compound; symmetry; method; remark; ΔH_mix relative to SnTe (Fm-3m) and ZnTe (Fm-3m) [meV atom⁻¹]
ZnSnTe2; P4/mmm; GGA-PBE; doubtful: it includes the strain energy of another functional's geometry; 51.84